First-principles data

r2SCAN+rVV10//rev-vdW-DF2 gives AlH3I* -> AlH2I* + H* on γ-TiAl(110) with Al termination (remark: the same calculation in rev-vdW-DF2 missed its lab check; a bond is so stretched that an adsorbate may be little more than its pieces; the slab's lower magnetic state isn't used) an activation barrier from the adsorbed reactant of 0.13 eV. DD-PBE0 on HSE06 geometries predicts that the C_i-C_i complex in 4H-SiC (4H polytype, charge +1, spin 1/2, about Cs symmetry, nucleus: C with 2 C at 1.32 to 1.39 Å and 1 Si at 1.78 Å, part of the defect and with the most spin) has an isotropic ¹³C hyperfine coupling a of 6.24 MHz, an axial ¹³C hyperfine coupling b (A∥ = a + 2b) of 25.1 MHz and a net spin on the atom (in its Voronoi cell) of 0.198 electrons. LAK on r2SCAN geometries predicts that an O atom (bonded to 2 Ga and 1 Zn; 3.55 Å from the defect) at an O vacancy holding one H (charge +1; as H on metal; the missing O was bonded to 1 Ga and 2 Zn; nearest metals Zn at 1.9 Å, Zn at 2.1 Å, Ga at 2.1 Å, Zn at 2.8 Å and In at 3.3 Å) in amorphous-phase InGaZnO4 (remark: such values missed their lab check; a learned potential made the glass; includes a lasting rearrangement of the glass) has a quadrupole coupling C_Q of ¹⁷O of 2.53 MHz. RPBE//rev-vdW-DF2 gives the reaction Sc(Cp)* → Sc* + (Cp)* on Sc/Si-terminated ScSi(010) (axes c < a < b) (remark: this method puts whole depositions too far uphill; the program warned about an electronic state) a reaction energy (each species adsorbed separately) of 0.86 eV. scalar-relativistic PBE0 gives a two-atom system of uncharged B and Ge in free space (lowest electronic state found, classical scattering by the repulsive part of the potential, by centre-of-mass energy) (remark: not checked against measurements) a momentum-transfer cross section (at 100 eV) of 2.07 Å², a momentum-transfer cross section (at 300 eV) of 1.11 Å², a momentum-transfer cross section (at 1000 eV) of 0.502 Å² and a momentum-transfer cross section (at 3000 eV) of 0.199 Å². r²SCAN predicts that Se on N's site at the inversion domain boundary of the type IDB* on (10-10) in GaN (#186) (charge +1) has a Bader charge of Se (on the site nearest the fault plane) of -0.96 e, a distance from Se to its nearest atom (on the site nearest the fault plane) of 2.293 Å, a Bader charge of Se (far from the fault) of -0.93 e and a distance from Se to its nearest atom (far from the fault) of 2.312 Å. r²SCAN gives Co on N's site in Nb2N (P-31m) (the lowest of the inequivalent sites, rich limits set by the pure elements or spontaneous vacancies, ignoring other compounds) (remark: not checked against measurements) a solution energy (Nb-rich, Co from bulk Co) of 2.53 eV and a solution energy (N-rich, Co from bulk Co) of 5.68 eV. r2SCAN+rVV10 gives the reaction AlI2* + F* + SiI4(g) → AlI3* + SiFI3(g) at a top Al atom (originally bonded to 2 O and 2 F) on am-Al2O3 with 7.2 F per nm² of surface (1.11 nm² cell) (remark: not checked against measurements; a state may be metastable; one patch of a glass that a learned potential made; the surface is metastable, as it has a lower form) a reaction energy of the ligand's uptake of 0.83 eV. rev-vdW-DF2//r2SCAN+rVV10 gives the reaction Ta(NtBu)(NMe2)3 → Ta(NMe2)3* + NtBu* (Ta(NtBu)(NMe2)3 = (tert-butylimido)tris(dimethylamido)tantalum) on clean W(110) (1.13 nm² cell) (remark: not checked against measurements) a reaction energy (from the separated reactants to the adsorbed products, with the surface annealed) of -4.88 eV. r²SCAN predicts that NaPd3H2 (#65) (r2SCAN structure, axes c < a < b) has a ballistic conductance per area (across the (001) plane) of 0.625 ×10¹⁵ S/m², a ballistic conductance per area (across the (100) plane) of 0.371 ×10¹⁵ S/m², a ballistic conductance per area (across the (010) plane) of 0.446 ×10¹⁵ S/m², a ballistic conductance per area (across the (110) plane) of 0.375 ×10¹⁵ S/m², a ballistic conductance per area (across the (101) plane) of 0.586 ×10¹⁵ S/m² and a ballistic conductance per area (across the (011) plane) of 0.604 ×10¹⁵ S/m². rev-vdW-DF2 gives Si_B–V_N complex in free-standing monolayer h-BN (remark: not checked against measurements) a binding energy (positive if they attract) (between neutral defects) of 3.53 eV. r²SCAN predicts that an O atom (bonded to 3 Ga; 2.61 Å from the defect) at an O vacancy holding one H (charge -1; as H on metal; the missing O was bonded to 3 Ga; nearest metals Ga at 1.5 Å, Ga at 1.7 Å, Ga at 2.2 Å, Ga at 2.9 Å and Ga at 3.4 Å) in amorphous-phase Ga2O3 (remark: not checked against measurements; a learned potential made the glass; metals trap two of the electrons, and in HSE06 such forms are almost never as stable as charge +1; includes a lasting rearrangement of the glass; without the cell's charged background, about 0.2 eV higher per unit of positive charge; with the core hole its sign may differ) has an initial-state O 1s binding-energy shift (relative to its element's mean in the defect-free film) of -0.21 eV and an initial-state O 1s binding-energy shift (relative to the same atom without the defect) of -0.03 eV. HSE06 on r2SCAN geometries gives an O atom (bonded to 3 In; 3.41 Å from the defect) at interstitial H (charge -1; as a hydroxyl; nearest metals Ga at 2.4 Å, In at 2.6 Å, In at 2.7 Å, In at 2.8 Å and In at 3.2 Å) in amorphous In-Ga-Zn oxide (In:Ga:Zn = 4:1:1) (remark: such values missed their lab check; a learned potential made the glass; metals trap two of the electrons, and in HSE06 such forms are almost never as stable as charge +1; includes a lasting rearrangement of the glass) a quadrupole coupling C_Q of ¹⁷O of 4.44 MHz. RPBE gives Ni substituting for Ru at the Σ5 (310)[001] symmetric tilt grain boundary in CsCl-type RuAl (1.18 solute atoms per nm²) (remark: not checked against measurements; the solute's site lies off the boundary plane) a segregation energy from the same sort of site in bulk RuAl (negative if bound) (most stable site) of 0.15 eV. RPBE gives Al-Zr divacancy in Al3Zr (Pm-3m) (remark: the same calculation in r2SCAN missed its lab check on diffusion in compounds) an effective formation energy (stoichiometric crystal at 300 °C) of 1.16 eV. HSE06 ΔSCF gives an O atom (bonded to 3 Hf at 2.03 to 2.16 Å; 5.7 Å into the orthorhombic HfO2 from the interface) in a stack of o-phase HfO2(100) on an amorphous SiO2 layer (remark: atoms' shifts narrowly missed their lab check; one small model of the interface) a core-level O 1s binding-energy shift (relative to the mean line inside the orthorhombic HfO2) of -0.23 eV. r²SCAN predicts that the inclusion of four hexagonally stacked layers on (111) in ZnS (#216) (both faces together, repeated every 50 Å) (remark: not checked against measurements; a shift away from the gap comes only from the repetition) has a theoretical band gap narrowing of -0.010 eV, a valence band edge relative to the perfect crystal's of 0.008 eV and a conduction band edge relative to the perfect crystal's of 0.018 eV. CCSD(T)//ωB97X-D3(BJ) gives the polar dissociation of an isolated W(O)H molecule to WH⁺ and O⁻ by electron impact (remark: not checked against measurements; some of this molecule's thresholds have a large triples correction) a thermochemical threshold energy at 0 K of 13.76 eV. ωB97M-V//ωB97X-D3(BJ) predicts that gaseous ZnEt2(NCMe) (name: (acetonitrile)diethylzinc) (remark: not checked against measurements; the ion is at best metastable; a dipole-bound anion wouldn't show in this basis) has an adiabatic electron affinity of -0.07 eV. r2SCAN+rVV10 predicts that a free-standing (110) film of 10 cation layers cut from rock salt (Fm-3m) MgO (2×2 cell, with 1 × (3 O replaced by 2 N) on each face per 50 Å² cell) (remark: the same calculation in HSE06 missed its lab check; the k-mesh can miss a band edge) has an ionisation energy (from the bulk band edge, mean of both faces) of 5.69 eV. rev-vdW-DF2 gives Me-amd adsorbed on Al/Rh-terminated RhAl(110) (Me-amd: N,N'-dimethylacetamidinate) a net Bader charge on the adsorbate of -0.65 e, a work function change on adsorption (one adsorbate per 1.01 nm²) of -1.19 eV and a highest harmonic wavenumber of the adsorbate of 3068 cm-1. HSE06 ΔSCF on r2SCAN geometries predicts that the H_i-H_i complex in monoclinic ZrO2 (charge 0, atom: Zr with 2 H at 2.06 to 2.11 Å and 7 O at 2.09 to 2.27 Å, 2.1 Å from the defect) (remark: such values missed their lab check, which had only other elements) has a core-level Zr 3d binding-energy shift (relative to the perfect crystal) of -0.02 eV. CCSD(T)//ωB97X-D3(BJ) gives gaseous BMeI (name: iodo(methyl)boron) (remark: not checked against measurements) a vertical ionization energy of 7.62 eV, a vertical electron affinity of 0.49 eV, an adiabatic electron affinity of 1.12 eV and an anion vertical detachment energy of 1.86 eV. scalar-relativistic PBE0 gives a two-atom system of uncharged Ar and Ca in free space (lowest electronic state found, relative to the separate atoms) (remark: not checked against measurements) an interaction energy (0.2 Å apart) of 7095.0 eV, an interaction energy (0.25 Å apart) of 4561.7 eV, an interaction energy (0.3 Å apart) of 3070.8 eV, an interaction energy (0.35 Å apart) of 2107.3 eV, an interaction energy (0.4 Å apart) of 1499.0 eV and an interaction energy (0.45 Å apart) of 1103.7 eV. GGA-PBEsol gives bcc Mo Σ5 (210)[001] symmetrical tilt grain boundary with Mg impurity (one solute atom per 0.89 nm²) (remark: only its sign in r2SCAN was checked against measurements) a Rice-Wang change in the work of separation per solute atom (negative if embrittling) (solute left where the cleavage finds it) of -0.81 eV. GGA-PBEsol gives Pbca ZrO2 with 6.25% Y cation-site substitution, 1.56% compensating O-site vacancies and 1.56% uncompensated O-site vacancies (stress-free, one quasi-random Zr30Y2O62 cell) (remark: not checked against measurements) a shortest edge of the pseudocubic cell of 5.036 Å, a middle edge of the pseudocubic cell of 5.090 Å and a longest edge of the pseudocubic cell of 5.254 Å. ωB97X-D3(BJ) gives the addition reaction MoO2Cl2 + SiH4 → MoO(SiH3)(OH)Cl2 in the gas phase a Hirshfeld charge on the Mo in the product of 0.75 e. DD-RSH-CAM predicts that an Ir_Ge center in diamond-cubic Ge (remark: an unsure finite-size correction; spin-orbit coupling matters here, and is left out; less sure for a partly filled d or f shell; a charge may not be stable; this method missed its lab check) has a transition level above valence band (+1/0) of 0.10 eV and a transition level below conduction band (+1/0) of 0.61 eV. HSE06 (partly with r2SCAN force constants) + T-matrix and Boltzmann transport predicts that a C_N center in beta-Si3N4 (#176) (2c (on the threefold axis) N site, neutral, 1 unpaired electron, 1e20 defects/cm³) (remark: the same calculation in r2SCAN missed its lab check; leaves out scattering by the defect's spin or reorientation; this method makes the pure crystal's conductivity far too high) has a mean phonon-defect scattering rate from the mass change alone (2 THz) of 0.00063 ns⁻¹, a mean phonon-defect scattering rate from the mass change alone (3 THz) of 0.0043 ns⁻¹, a mean phonon-defect scattering rate from the mass change alone (4 THz) of 0.0088 ns⁻¹, a mean phonon-defect scattering rate from the mass change alone (6 THz) of 0.065 ns⁻¹, a mean phonon-defect scattering rate from the mass change alone (8 THz) of 0.35 ns⁻¹ and a mean phonon-defect scattering rate from the mass change alone (12 THz) of 2.9 ns⁻¹. HSE06 predicts that Pd2In3 (P-3m1) (remark: not checked against measurements) has a ballistic conductance per area (across the (0001) plane) of 0.431 ×10¹⁵ S/m², a ballistic conductance per area (across the (10-10) plane) of 0.549 ×10¹⁵ S/m², a ballistic conductance per area (across the (11-20) plane) of 0.534 ×10¹⁵ S/m², a ballistic conductance per area (across the (10-11) plane) of 0.526 ×10¹⁵ S/m² and a ballistic conductance per area (mean over all planes) of 0.516 ×10¹⁵ S/m². r2SCAN+rVV10//rev-vdW-DF2 gives the reaction Ru(Me-amd)2(CO)2* → Ru(CH3NC(CH2)NCH3)(Me-amd)(CO)2* + H* on Ru(10-11) (Me-amd: N,N'-dimethylacetamidinate) (remark: this method puts whole depositions too far uphill) a reaction energy (each species adsorbed separately) of -0.73 eV. transition-state theory on PBEsol gives Ta/Ti(0001) (single adatom) (remark: the same calculation in r2SCAN+rVV10 missed its lab check on barriers; the program warned about an electronic state; only a scale, as the barrier is under 3 kT) a rate per path of hopping in the easiest direction (25 °C) of 1.1e+11 s⁻¹, a rate per path of hopping in the easiest direction (100 °C) of 1.8e+11 s⁻¹, a rate per path of hopping in the easiest direction (250 °C) of 3.1e+11 s⁻¹ and a rate per path of hopping in the easiest direction (400 °C) of 4.3e+11 s⁻¹.